DFT results

At the GGA-PBEsol level, monoclinic Mg2ZnO3 (C2/m, #12) (-3% biaxial strain in (001), no Poisson relaxation) shows a static dielectric constant of 11.4.
At the SevenNet-0 (machine-learned potential) level, rhombohedral La5YO9 (R3, #146) (+1.2% (0001) biaxial strain) shows a volume of 16.3 Å³ per atom.